DFT results

PBEsol on HSE06 geometries run on 4H-SiC (space group P63mc, No. 186), vacant C site neighboring Sc substituting for Si, 4H polytype, charge 0, spin 1/2, on the hexagonal site of C and the quasi-cubic site of Si, about Cs symmetry, nucleus: Si with 4 C at 1.88 to 1.89 Å, 6.28 Å from the atom with the most spin, mean of 2 alike (remark: the isotropic part lacks core polarization) finished: isotropic hyperfine constant a(²⁹Si) = -14.2 MHz, b(²⁹Si) (A∥ = a + 2b) = -1.11 MHz
PBEsol on HSE06 geometries run on diamond cubic Si, Zn on a lattice site neighboring Te on a lattice site, charge +1, spin 1/2, about Cs symmetry, nucleus: Si with 4 Si at 2.36 to 2.37 Å, 3.8 Å from the atom with the most spin, mean of 2 alike (remark: probably depends on the cell's size; the isotropic part lacks core polarization) finished: isotropic hyperfine constant a(²⁹Si) = -5.54 MHz, b(²⁹Si) (A∥ = a + 2b) = -3.14 MHz